Computed values

Compound; Space group; Functional; Theoretical VBM–CBM gap [eV]
NiTa2O6; P42/mnm; HSE06; 4.42
monoclinic NaFe₃Cl₉; No. 9; r²SCAN+U+rVV10; 1.22
CsRbTe5; Cm; HSE06; 0.96
tetragonal LiTlFeBr₄; No. 82; HSE06; 3.58
tetragonal HfPt₅Si; No. 123; HSE06; 0.00
tetragonal AgAl₅Te₈; No. 111; r²SCAN+rVV10; 1.27
tetragonal CuAuAl₂Se₄; No. 121; HSE06; 1.35
monoclinic CaFe(SO₄)₂; No. 12; HSE06; 4.05
rhombohedral CdNi₄O₈; No. 166; r²SCAN+U; 0.26
rhombohedral RbLi₂AsI₆; No. 148; HSE06; 3.35
C13H13F3N2O2; P-1; HSE06; 4.09
trigonal Cs₃NaAg₂F₉; No. 164; HSE06; 1.02